Calculated properties

Task: estimate the r2SCAN+D4 result for AlSiS3 [P-31m].
Answer: calculated direct band gap 2.70 eV

Task: estimate the r2SCAN+rVV10 result for rhombohedral TaNS [R-3m].
Answer: calculated direct band gap 1.04 eV